[B3LYP-D4/C-PCM] first transition state in the aqueous cleavage of the B-O bond of BF2-OSi(OH)3 (a cluster model of borosilicate glass) by two HF, 3 further explicit waters, etchant at 1 mol/L, its parts already together, associative path; at this point: B-F forms and 3 H transfers: distance between the central B and the leaving O = 1.347 Å, imag. freq. (abs. value) = 189 cm^-1, incipient B–F bond length = 2.220 Å, forming bond–leaving group bond angle = 98 degrees
[B3LYP-D4/C-PCM] second transition state in the aqueous cleavage of the B-O bond of BF2-OSi(OH)3 (a cluster model of borosilicate glass) by F⁻, 3 further explicit waters, etchant at 1 mol/L, associative path; at this point: B-F forms, B-O breaks and H transfer (remark: the vibrations don't confirm a saddle): distance between the central B and the leaving O = 2.766 Å, imag. freq. (abs. value) = 22 cm^-1, incipient B–F bond length = 4.284 Å, forming bond–leaving group bond angle = 34 degrees